{"formula": "Pd", "sg": "Fm-3m", "case": "+1.2% uniaxial strain along [110]", "xc": "PBEsol+DMFT", "long-time d-shell moment in the paramagnet (maximum over sites) [Bohr magnetons]": 0.132, "largest instantaneous d-electron local moment [Bohr magnetons]": 0.734, "quasiparticle mass renormalisation": 1.286}
{"formula": "Zr-V-Cr compound Zr₂VCr", "sg": "R3̄m", "case": "same cell size and shape as Zr₂VMo", "xc": "HISS", "net magnetization [Bohr magnetons per atom]": 0.51}
{"formula": "MgZnO2", "sg": "Pmc21", "xc": "GGA-PBEsol", "remark": "without LO-TO splitting", "maximum zone-center phonon frequency (no LO-TO splitting) [cm-1]": 545}
{"formula": "silver strontium iodide Ag₂SrI₄", "sg": "C2/m", "xc": "HSE", "effective mass of electrons [mₑ]": 0.29}
{"formula": "SnGe₂C", "sg": "R3m", "case": "P = 4 GPa", "xc": "HSE", "cell volume per atom [Å3/atom]": 18.5}
{"formula": "Sn₂Ge₄SiC", "sg": "Fmm2", "xc": "HSE03", "density of electronic states g(E) within roughly 0.2 eV on either side of the Fermi level [states/eV per atom]": 0.015}
{"formula": "wurtzite BeO", "sg": "P6₃mc", "case": "uniaxial strain ε = +2.4% along [11̄00]", "xc": "revM11", "calculated minimum direct energy gap [eV]": 15.49, "observed": "unstrained BeO (P63mc): band gap 10.59 eV (ground-state structure, not zinc-blende)"}
{"formula": "BaSnZnSb2", "sg": "Cmc21", "xc": "GGA-PBEsol", "density of electronic states g(E) within roughly 0.2 eV on either side of the Fermi level [states/eV per atom]": 0.151}
{"formula": "SnGe₃Si₆", "sg": "Imm2", "case": "(100) biaxial strain, ε = -3%", "xc": "BEEF-vdW", "remark": "doubtful: differences from other cells or methods may come from unequal k-meshes, smearings or other settings; without LO-TO splitting", "maximum zone-center phonon frequency (no LO-TO splitting) [cm-1]": 496}
{"formula": "Ge₄SSe₂Te", "sg": "Cmmm", "xc": "GGA-PBEsol", "E_form [eV atom⁻¹]": -0.20}
{"formula": "CuAg2In", "sg": "I4/mmm", "xc": "HSE", "density of electronic states g(E) within roughly 0.2 eV on either side of the Fermi level [states/eV per atom]": 0.268, "average vF [10⁵ m/s]": 13.56, "single-crystal elastic constant C11 [GPa]": 90.45, "single-crystal elastic constant C12 [GPa]": 96.91, "single-crystal elastic constant C13 [GPa]": 82.53, "single-crystal elastic constant C33 [GPa]": 101.2}
{"formula": "Zn₃Cd₂S₃Se₂", "sg": "Imm2", "xc": "r²SCAN", "first-shell S bond distance (max.) [Å]": 2.535}
{"formula": "Au-Zn-In compound AuZnIn", "sg": "F4̄3m", "xc": "r²SCAN", "remark": "without LO-TO splitting", "maximum zone-center phonon frequency (no LO-TO splitting) [cm-1]": 143}
{"formula": "WS2", "sg": "P63mc", "case": "on the lattice of SnS2", "xc": "rVV10", "mean NN distance [Å]": 2.539, "mean distance d_avg of the 6 nearest atoms from the W site [Å]": 2.539}
{"formula": "InGaN2", "sg": "P3m1", "case": "-3% uniaxial strain along [0001]", "xc": "r²SCAN", "lattice constant a [Å]": 3.394, "lattice parameter c [Å]": 5.344, "density ρ [g cm⁻³]": 6.622, "mean NN distance [Å]": 1.987, "minimum first-shell coordination distance d_min of Ga [Å]": 1.910, "first-shell Ga bond distance (max.) [Å]": 2.031}
{"formula": "LiZr3", "sg": "Cmcm", "xc": "GGA-PBEsol", "room-temperature resistivity [μΩ·cm]": 86.5}